Computed values

Formula	System	Functional	Remark	Quadrupole coupling C_Q of ¹⁷O [MHz]
amorphous InGaZnO4 of low density (5.24 g/cm³)	O atom (bonded to 1 In, 1 Ga and 2 Zn; to 2 In and 2 Zn without the defect; 2.39 Å from the defect) at an O vacancy (charge 0; the missing O was bonded to 2 Ga and 1 Zn; nearest metals Zn at 1.5 Å, Ga at 1.5 Å, Ga at 2.6 Å, In at 3.3 Å and In at 3.8 Å)	LAK on r2SCAN geometries	such values missed their lab check; a learned potential made the glass; includes a lasting rearrangement of the glass; the sign means little, as η is near 1	2.04